DFT results

Q: What does SCAN give for SrYPb₆ (space group Fm3̄m) (remark: doubtful)?
A: The energy relative to the composition-weighted average of YPb₃ and SrPb₃ in their Pm3̄m forms is 1.109 meV/atom.

Task: estimate the r2SCAN+D4 result for Au at the Cu position in La₂Cu₂Ga (space group C2/m) (1 in every 14 substituted).
Answer: near-Fermi-level density of states (DOS, window half-width ≈ 0.4 eV) 0.799 states/eV per atom

Q: What does r2SCAN+SOC give for Ta3MoN2 (space group P3m1)?
A: The near-Fermi-level density of states (DOS, window half-width ≈ 0.4 eV) is 0.502 states/eV per atom.

Task: estimate the r²SCAN result for the Ni₂CuAl₄ (112̄0) surface (space group R3m) (thickness t = 4.1 Å).
Answer: mean distance to the closest neighbouring atom 2.413 Å, slab thickness between the outermost nuclei 2.938 Å and minimum nearest-neighbour distance 2.298 Å

Task: estimate the r²SCAN result for Zn at the In position (site 6 of 7) in Ti₅In₁₁ (space group P4mm) (1 in every 22 substituted).
Answer: cell parameter a 4.231 Å, cell length c 18.08 Å, average nearest-neighbor distance at the 12-coordinate dopant site 2.990 Å and ΔV/V (per-atom volumes) -1.156 %

Task: estimate the r²SCAN result for neutral antisite Al on the Cu sublattice in Hf₃RhCu₂Al₃ (space group P31m) (54 atoms/cell).
Answer: mean radial shift ⟨Δr⟩ of the defect's first neighbours (negative if inward) 0.057 Å and maximum atomic displacement in the host lattice 0.086 Å

Task: estimate the r²SCAN result for the YInSe₃ (010) surface (space group P2₁/m) (thickness t = 4.1 Å).
Answer: surface formation energy 0.35 J/m^2

Task: estimate the mBEEF result for a neutral Ga vacancy (11-fold site) in Rh₃Ga₄ (space group R3̄m) (28-atom supercell, Rh-rich conditions) (remark: doubtful: it includes the strain energy of another functional's geometry).
Answer: formation energy 1.12 eV

Q: What does HSE06 give for a (101̄0)-oriented film of FeCo₄Pt (thickness of about 10 Å, with substitution of the outermost Co by Pd)?
A: The calculated band-gap energy is 0.00 eV.

Q: What does MS-PBEl give for W₂B₃ (space group Imm2)?
A: The near-Fermi-level density of states (DOS, window half-width ≈ 0.2 eV) is 0.256 states/eV per atom.

Task: estimate the PBEsol result for a neutral Y-on-Rh antisite (site 2 of 3) in La2YRh4Sb3 (space group P-4m2) (30-atom cell, from the pure elements).
Answer: formation energy 0.47 eV

Task: estimate the r²SCAN result for the (110) surface of MgSn2Sb2 (space group Cmc21) (9.1 Å film).
Answer: electron affinity (EA) 4.02 eV

Task: estimate the PBEsol result for Pb at the Sr position in Sr₂CuO₃ (distrontium cuprate) (space group Immm) (1 in every 10 substituted).
Answer: near-Fermi-level density of states (DOS, window half-width ≈ 0.4 eV) 0.128 states/eV per atom

Task: estimate the HISS result for the (100) surface of EuI2 (space group Pnma) (12.1 Å film).
Answer: calculated band-gap energy 3.91 eV

Q: What does LDA give for neutral antisite Sc on the Ge sublattice in Sc₄InGeC₂ (space group P6̄m2) (supercell size: 32 atoms, reference: pure elements) (remark: doubtful: it includes the strain energy of another functional's geometry)?
A: The formation energy is 1.39 eV.

Q: What does PBEsol give for the Fe₂CoNi₃ (100) surface (space group Cmmm) (thickness t = 6.9 Å)?
A: The near-Fermi-level density of states (DOS, window half-width ≈ 0.2 eV) is 0.940 states/eV per atom and the highest spin moment of any atom is 2.936 Bohr magnetons.